Crystal; Case; Method; Remark; Bottleneck energy of the easiest permeation path through the glass, relative to the permeant in vacuum [eV]; Migration barrier from the lowest-energy site to the highest saddle point on the most favorable path through the glass [eV]; ZPE correction to the activation energy of permeation [eV]
amorphous SiO2; one triplet O2 molecule, at one cell's bottleneck, in a ring of 7 Si and 7 O atoms, centred 2.1 Å from the nearest atom of the undisturbed glass, closest contact O to O 2.59 Å; r2SCAN+rVV10; "not checked against measurements; a learned potential made the glass; the search can miss sites where the gas takes an electron or reacts"; 0.44; 0.75; 0.05